Calculated properties

At the GGA-PBE level, trigonal Ag₃AsLi₃P (space group #156) (ε_[0001] = +1%, uniaxial) shows a density of states within about 0.2 eV of the Fermi energy of 0.042 states/eV per atom. At the PBE+rVV10L level, orthorhombic Si₂VZr (space group #26) (in the ZrTiSi₂ lattice) shows a density of states within about 0.2 eV of the Fermi energy of 0.696 states/eV per atom.